First-principles data

Compound & System & Method & Remark & Vertical ionization energy [eV] & AIE (cation rearranges) [eV] & AEA (anion rearranges) [eV] & VDE of the rearranged anion [eV] \\
\hline
gaseous La(iPrCp)3 & name: tris(isopropylcyclopentadienyl)lanthanum & PBE0-D3(BJ)//ωB97X-D3(BJ) & not checked against measurements & 6.91 & 6.79 & 0.40 & 0.43 \\